Calculated properties

reaction Al(CH<sub>3</sub>)<sub>2</sub>Cl* → Al(CH<sub>3</sub>)Cl* + CH<sub>3</sub>* on Al/Ni-terminated NiAl(110) precovered with 8.5 CO per nm², 0.94 nm² of surface per periodic cell
functional: harmonic transition-state theory on rev-vdW-DF2
remark: this method missed its lab check on clean surfaces' barriers; the barrier may be too high, as the path starts above the reactants' lowest state; may be too fast, as any rise to the separated fragments isn't counted
log10 of the forward rate constant in s⁻¹ at 200 °C: 4.4
log10 of the forward rate constant in s⁻¹ at 300 °C: 5.8
log10 of the forward rate constant in s⁻¹ at 400 °C: 6.7

the reaction Al(N(CH3)2)2I* → Al(N(CH3)2)2* + I* on Al/Cu-terminated θ-CuAl2(101)
functional: harmonic transition-state theory on RPBE//rev-vdW-DF2
log10 of the forward rate constant in s⁻¹ at 200 °C: 8.2
log10 of the forward rate constant in s⁻¹ at 300 °C: 9.1
log10 of the forward rate constant in s⁻¹ at 400 °C: 9.7
log₁₀(k_−1/s⁻¹), reverse step, per site with θ = 1 for each reacting adsorbate, T = 300 °C: 9.5
log₁₀ of the surface reaction probability per collision from the gas phase at 300 °C: -3.9

the reaction N2H4* → NH2NH* + H* on Mo(321) precovered with 3.6 N(CH3)2 per nm², 1.11 nm² cell
functional: harmonic transition-state theory on r²SCAN+rVV10//rev-vdW-DF2
remark: the same calculation in rev-vdW-DF2 missed its lab check on clean surfaces' barriers
log10 of the forward rate constant in s⁻¹ at 200 °C: 9.7
log10 of the forward rate constant in s⁻¹ at 300 °C: 10.2
log10 of the forward rate constant in s⁻¹ at 400 °C: 10.7
log₁₀(k_−1/s⁻¹), reverse step, per site with θ = 1 for each reacting adsorbate, T = 300 °C: -4.7

N<sub>2</sub>H<sub>4</sub>* dissociation to 2 NH<sub>2</sub>* on Ir(111) pre-covered with 7.8 Cl atoms/nm², 1.03 nm² of surface per periodic cell
functional: harmonic transition-state theory on r²SCAN+rVV10//rev-vdW-DF2
remark: the same calculation in rev-vdW-DF2 missed its lab check on clean surfaces' barriers; the layer rearranges into a higher form than its reference, and a lower one may exist; the search may have missed a lower arrangement of the layer; the saddle is mainly another motion than the bond's breaking
log10 of the forward rate constant in s⁻¹ at 200 °C: 2.1
log10 of the forward rate constant in s⁻¹ at 300 °C: 4.3
log10 of the forward rate constant in s⁻¹ at 400 °C: 5.9
log₁₀(k_−1/s⁻¹), reverse step, per site with θ = 1 for each reacting adsorbate, T = 300 °C: 7.4

Hf(NH<sub>3</sub>)F*-to-Hf(NH<sub>2</sub>)(HF)* step over the Hf/N-terminated HfN(100) facet
functional: harmonic transition-state theory on RPBE//rev-vdW-DF2
remark: probably too high; no saddle, and the path may rise further; a reactant or product has no intact minimum
log10 of the forward rate constant in s⁻¹ at 200 °C: -7.6
log10 of the forward rate constant in s⁻¹ at 300 °C: -3.7
log10 of the forward rate constant in s⁻¹ at 400 °C: -0.9

dissociation of adsorbed HCHO into adsorbed CH<sub>2</sub> and O on Ru(0001) with 1.9 preadsorbed Cp ligands per nm², 1.59 nm² of surface per periodic cell
functional: harmonic transition-state theory on r²SCAN+rVV10//rev-vdW-DF2
remark: the same calculation in rev-vdW-DF2 missed its lab check on clean surfaces' barriers
log10 of the forward rate constant in s⁻¹ at 200 °C: 1.5
log10 of the forward rate constant in s⁻¹ at 300 °C: 3.5
log10 of the forward rate constant in s⁻¹ at 400 °C: 5.0
log₁₀(k_−1/s⁻¹), reverse step, per site with θ = 1 for each reacting adsorbate, T = 300 °C: -5.7

reaction SiH3CH3* → CH3* + SiH3* on Si-terminated CoSi2(111) precovered with 4.0 (Cp) per nm², 1.49 nm² of surface per periodic cell
functional: harmonic transition-state theory on r²SCAN+rVV10//rev-vdW-DF2
remark: the same calculation in rev-vdW-DF2 missed its lab check on clean surfaces' barriers; the layer has a lower arrangement that the search missed; the barrier may be too high, as the path starts above the reactants' lowest state; a structure isn't fully relaxed; the barrier may be too low, as DFT didn't follow the whole path
log10 of the forward rate constant in s⁻¹ at 200 °C: -14.4
log10 of the forward rate constant in s⁻¹ at 300 °C: -9.5
log10 of the forward rate constant in s⁻¹ at 400 °C: -6.1
log₁₀ of the reaction probability per gas-surface collision at 300 °C, without blocking by the layer: -21.9

reaction Rh(Me-amd)(CO)2* → Rh(CO)2* + Me-amd* on Rh(111) precovered with 23.5 B per nm², 1.57 nm² cell, Me-amd: N,N'-dimethylacetamidinate
functional: harmonic transition-state theory on optB88-vdW//rev-vdW-DF2
remark: the same calculation in rev-vdW-DF2 missed its lab check on clean surfaces' barriers; the surface itself rearranges; an adsorbed state may be short-lived; the layer has a lower arrangement that the search missed; the search may have missed a lower arrangement of the layer; DFT didn't follow the whole path; may be too fast, as any rise to the separated fragments isn't counted
log10 of the forward rate constant in s⁻¹ at 200 °C: 8.4
log10 of the forward rate constant in s⁻¹ at 300 °C: 9.4
log10 of the forward rate constant in s⁻¹ at 400 °C: 10.1

SiClF<sub>3</sub>(ads) → SiClF<sub>2</sub>(ads) + F(ads) on tetragonal MoSi<sub>2</sub>(110) (Mo/Si termination)
functional: harmonic transition-state theory on RPBE//rev-vdW-DF2
remark: DFT didn't follow the whole path; the reactant is unbound in this method, so this means little
log10 of the forward rate constant in s⁻¹ at 200 °C: 4.2
log10 of the forward rate constant in s⁻¹ at 300 °C: 5.7
log10 of the forward rate constant in s⁻¹ at 400 °C: 6.7

the reaction CH2C(CH2)NH2* → CH2C(CH2)NH* + H* on Ni/Si-terminated NiSi(010) (axes b < a < c)
functional: harmonic transition-state theory on r²SCAN+rVV10//rev-vdW-DF2
remark: the same calculation in rev-vdW-DF2 missed its lab check on barriers
log10 of the forward rate constant in s⁻¹ at 200 °C: 5.3
log10 of the forward rate constant in s⁻¹ at 300 °C: 6.6
log10 of the forward rate constant in s⁻¹ at 400 °C: 7.5
log₁₀(k_−1/s⁻¹), reverse step, per site with θ = 1 for each reacting adsorbate, T = 300 °C: 1.9

reaction Ni(dmap)2* → Ni(dmap)* + dmap* on Al-terminated Ni2Al3(10-11), dmap: 1-dimethylamino-2-propoxide
functional: harmonic transition-state theory on rev-vdW-DF2
remark: this method missed its lab check on barriers
log10 of the forward rate constant in s⁻¹ at 200 °C: 9.7
log10 of the forward rate constant in s⁻¹ at 300 °C: 10.3
log10 of the forward rate constant in s⁻¹ at 400 °C: 10.7
log₁₀(k_−1/s⁻¹), reverse step, per site with θ = 1 for each reacting adsorbate, T = 300 °C: 1.6
log₁₀ of the surface reaction probability per collision from the gas phase at 300 °C: 0.0